When the formation of the neutral complex [Sr(C₂O₄)(H₂O)₆] from [Sr(H₂O)₉]²⁺ and C₂O₄²⁻ with release of 3 H₂O in aqueous solution (ligand, in any protonation state: oxalate) is calculated with ωB97M-V/SMD//B3LYP-D4 with 12 explicit outer waters (remark: this method missed its lab check; the method's mean absolute error on like measurements is 1.8 log units), the log10 of the stability constant at 25 °C is 2.4 and the standard reaction free energy ΔG° at 25 °C is -13.7 kJ mol⁻¹.

We ran r2SCAN-D4/SMD//B3LYP-D4 with 12 explicit outer waters on the aqueous equilibrium [In(H2O)6]³⁺ + C2H4O7P2⁴⁻ ⇌ [In(C2H5O7P2)(OH)(H2O)3]⁻ + 2 H2O (ligand, in any protonation state: 1-hydroxyethane-1,1-diphosphonate) (remark: the same calculation in ωB97M-V/SMD missed its lab check; the method's mean absolute error on like measurements is 1.9 log units) and found that its log10 of the stability constant at 25 °C is 20.1.

We ran r2SCAN-D4/SMD//B3LYP-D4 with 12 explicit outer waters on [Fe(H₂O)₆]3+ + C₂H₄NO₂- = [Fe(C₂H₄NO₂)(H₂O)₄]2+ + 2 H₂O (aqueous) (ligand, in any protonation state: acetohydroxamate) (remark: the same calculation in ωB97M-V/SMD missed its lab check; the method's mean absolute error on like measurements is 1.9 log units) and found that its log10 of the stability constant at 25 °C is 13.3.

When the aqueous equilibrium [BiF3(H2O)4] + F⁻ ⇌ [BiF4(H2O)]⁻ + 3 H2O is calculated with r2SCAN-D4/SMD//B3LYP-D4 with 12 explicit outer waters (remark: the same calculation in ωB97M-V/SMD missed its lab check; the method's mean absolute error on like measurements is 1.9 log units), the log10 of the stability constant at 25 °C is 0.7.

We ran ωB97M-V/C-PCM//B3LYP-D4 with no outer waters on the aqueous equilibrium [Zr(H2O)8]⁴⁺ + Cl⁻ ⇌ [ZrCl(H2O)7]³⁺ + H2O (remark: the same calculation in ωB97M-V/SMD missed its lab check) and found that its log10 of the stability constant at 25 °C is 10.2.

When the binding of the CH₂N₅⁻ anion to [Pb(H₂O)₆]²⁺ yielding [Pb(CH₂N₅)(H₂O)₄]⁺ + 2 H₂O in water (ligand, in any protonation state: 5-aminotetrazolate) is calculated with PBE0-D3(BJ)/SMD//B3LYP-D4 with 12 explicit outer waters (remark: the same calculation in ωB97M-V/SMD missed its lab check; the method's mean absolute error on like measurements is 2.2 log units), the log10 of the stability constant at 25 °C is 2.2.

When [Ga(H₂O)₆]³⁺ + C₃H₃N₂⁻ ⇌ [Ga(C₃H₄N₂)(OH)(H₂O)₄]²⁺ + H₂O in water (ligand, in any protonation state: pyrazole) is calculated with ωB97M-V/SMD//B3LYP-D4 with 12 explicit outer waters (remark: this method missed its lab check; the method's mean absolute error on like measurements is 1.8 log units), the log10 of the stability constant at 25 °C is 13.7 and the standard reaction free energy ΔG° at 25 °C is -78.2 kJ mol⁻¹.

We ran LC-ωPBE-D3(BJ)/SMD//B3LYP-D4 with no outer waters on the formation of the neutral complex [Sn(C₃H₂O₄)(H₂O)₂] from [Sn(H₂O)₅]²⁺ and C₃H₂O₄²⁻ with release of 3 H₂O in aqueous solution (ligand, in any protonation state: malonate) (remark: the same calculation in ωB97M-V/SMD missed its lab check; the method's mean absolute error on like measurements is 8.8 log units) and found that its log10 of the stability constant at 25 °C is 21.5.

We ran ωB97M-V/SMD//B3LYP-D4 with 12 explicit outer waters plus a DLPNO-CCSD(T) correction found without them on [In(H₂O)₆]³⁺ + HO₂⁻ ⇌ [In(HO₂)(H₂O)₅]²⁺ + H₂O in water (ligand, in any protonation state: peroxide) (remark: the same calculation in ωB97M-V/SMD missed its lab check; the method's mean absolute error on like measurements is 2.3 log units) and found that its log10 of the stability constant at 25 °C is 8.7.

We ran PBE0-D3(BJ)/SMD//B3LYP-D4 with no outer waters on the aqueous equilibrium [Hg(H2O)6]²⁺ + C2H3N3 ⇌ [Hg(C2H3N3)(H2O)5]²⁺ + H2O (ligand, in any protonation state: 1,2,4-triazole) (remark: the same calculation in ωB97M-V/SMD missed its lab check; the method's mean absolute error on like measurements is 8.8 log units) and found that its log10 of the stability constant at 25 °C is 4.0.

When the aqueous-phase ligand exchange equilibrium [Fe(C₂H₃N₃)(H₂O)₅]³⁺ + C₂H₃N₃ ⇄ [Fe(C₂H₃N₃)₂(H₂O)₄]³⁺ + H₂O (ligand, in any protonation state: 1,2,4-triazole) is calculated with r2SCAN-D4/SMD//B3LYP-D4 with no outer waters (remark: the same calculation in ωB97M-V/SMD missed its lab check; the method's mean absolute error on like measurements is 8.8 log units), the log10 of the stability constant at 25 °C is 1.2.

We ran ωB97M-V/SMD//B3LYP-D4 with no outer waters on the solution-phase equilibrium C₃H₁₀N₂ + [Zn(H₂O)₆]²⁺ ⇌ [Zn(C₃H₁₀N₂)(H₂O)₄]²⁺ + 2 H₂O (solvent: water) (ligand, in any protonation state: 1,3-diaminopropane) (remark: this method missed its lab check; the method's mean absolute error on like measurements is 8.1 log units) and found that its log10 of the stability constant at 25 °C is 11.0 and its standard reaction free energy ΔG° at 25 °C is -62.7 kJ mol⁻¹.

We ran ωB97M-V/SMD//B3LYP-D4 with 12 explicit outer waters on the aqueous equilibrium [Co(H2O)6]³⁺ + C2H7NO ⇌ [Co(C2H7NO)(H2O)4]³⁺ + 2 H2O (ligand, in any protonation state: ethanolamine) (remark: this method missed its lab check; the method's mean absolute error on like measurements is 1.8 log units) and found that its log10 of the stability constant at 25 °C is 11.7 and its standard reaction free energy ΔG° at 25 °C is -66.8 kJ mol⁻¹.

We ran ωB97M-V/SMD//B3LYP-D4 with 12 explicit outer waters on the aqueous-phase ligand exchange equilibrium [Co(H₂O)₆]³⁺ + C₃H₄N₂ ⇄ [Co(C₃H₄N₂)(H₂O)₅]³⁺ + H₂O (ligand, in any protonation state: imidazole) (remark: this method missed its lab check; the method's mean absolute error on like measurements is 1.8 log units; a ligand is largely a radical, so the oxidation state is only formal; a species may have a lower form) and found that its log10 of the stability constant at 25 °C is 0.1 and its standard reaction free energy ΔG° at 25 °C is -0.8 kJ mol⁻¹.

We ran ωB97M-V/C-PCM//B3LYP-D4 with no outer waters on the aqueous equilibrium [Ca(H2O)9]²⁺ + C2H4O7P2⁴⁻ ⇌ [Ca(C2H4O7P2)(H2O)4]²⁻ + 5 H2O (ligand, in any protonation state: 1-hydroxyethane-1,1-diphosphonate) (remark: the same calculation in ωB97M-V/SMD missed its lab check) and found that its log10 of the stability constant at 25 °C is 34.1.

We ran r2SCAN-D4/SMD//B3LYP-D4 with 12 explicit outer waters on the reaction of [Ru(NH₂OH)(H₂O)₅]²⁺ with NH₂OH in water to give [Ru(NH₂OH)₂(H₂O)₄]²⁺ and H₂O (ligand, in any protonation state: hydroxylamine) (remark: the same calculation in ωB97M-V/SMD missed its lab check; the method's mean absolute error on like measurements is 1.9 log units) and found that its log10 of the stability constant at 25 °C is 9.0.

When [Al(H₂O)₆]³⁺ + C₂F₃O₂⁻ ⇌ [Al(C₂F₃O₂)(H₂O)₅]²⁺ + H₂O in water (ligand, in any protonation state: trifluoroacetate) is calculated with ωB97M-V/SMD//B3LYP-D4 with 12 explicit outer waters plus a DLPNO-CCSD(T) correction found without them (remark: the same calculation in ωB97M-V/SMD missed its lab check; the method's mean absolute error on like measurements is 2.3 log units), the log10 of the stability constant at 25 °C is 2.3.

We ran ωB97M-V/C-PCM//B3LYP-D4 with no outer waters on the aqueous equilibrium [Zn(H2O)6]²⁺ + C10H12N2O8⁴⁻ ⇌ [Zn(C10H12N2O8)]²⁻ + 6 H2O (ligand, in any protonation state: ethylenediaminetetraacetate) (remark: the same calculation in ωB97M-V/SMD missed its lab check) and found that its log10 of the stability constant at 25 °C is 57.0.

When the aqueous equilibrium [Au(H2O)2]⁺ + NO3⁻ ⇌ [Au(NO3)(H2O)] + H2O (ligand, in any protonation state: nitrate) is calculated with DLPNO-CCSD(T)/CBS//B3LYP-D4 plus ωB97M-V/SMD solvation with no outer waters (remark: the same calculation in ωB97M-V/SMD missed its lab check; the method's mean absolute error on like measurements is 9.5 log units), the log10 of the stability constant at 25 °C is 4.7.

We ran ωB97M-V/C-PCM//B3LYP-D4 with no outer waters on the aqueous equilibrium [Cu(H2O)6]²⁺ + NO2⁻ ⇌ [Cu(NO2)(H2O)5]⁺ + H2O (ligand, in any protonation state: nitrite) (remark: the same calculation in ωB97M-V/SMD missed its lab check) and found that its log10 of the stability constant at 25 °C is 9.3.

When the aqueous equilibrium [Co(H2O)6]²⁺ + C6H5O7³⁻ ⇌ [Co(C6H5O7)(H2O)3]⁻ + 3 H2O (ligand, in any protonation state: citrate) is calculated with PBE0-D3(BJ)/SMD//B3LYP-D4 with 12 explicit outer waters (remark: the same calculation in ωB97M-V/SMD missed its lab check; the method's mean absolute error on like measurements is 2.2 log units), the log10 of the stability constant at 25 °C is 14.0.

When ligand exchange in water (NH₂OH + [La(H₂O)₉]³⁺ ⇌ [La(NH₂OH)(H₂O)₇]³⁺ + 2 H₂O) (ligand, in any protonation state: hydroxylamine) is calculated with PBE0-D3(BJ)/SMD//B3LYP-D4 with 12 explicit outer waters (remark: the same calculation in ωB97M-V/SMD missed its lab check; the method's mean absolute error on like measurements is 2.2 log units), the log10 of the stability constant at 25 °C is 5.0.

We ran PBE0-D3(BJ)/SMD//B3LYP-D4 with no outer waters on the aqueous equilibrium [CeF2(H2O)6]²⁺ + F⁻ ⇌ [CeF3(H2O)5]⁺ + H2O (remark: the same calculation in ωB97M-V/SMD missed its lab check; the method's mean absolute error on like measurements is 8.8 log units) and found that its log10 of the stability constant at 25 °C is 21.7.

When [Cu(H₂O)₄]⁺(aq) + C₃H₆NO₃⁻(aq) ⇌ [Cu(C₃H₆NO₃)(H₂O)₂](aq) + 2 H₂O (ligand, in any protonation state: L-serinate) is calculated with r2SCAN-D4/SMD//B3LYP-D4 with 12 explicit outer waters (remark: the same calculation in ωB97M-V/SMD missed its lab check; the method's mean absolute error on like measurements is 1.9 log units), the log10 of the stability constant at 25 °C is 6.9.